DFT results

Ta₂WMoC₄ in P3m1; PET-OMAD-S (machine-learned potential); volume per atom 10.8 Å³/atom
AgAl₄ in R-3m, -1% uniaxial strain along [11-20]; GGA-PBEsol; volume per atom 16.2 Å³/atom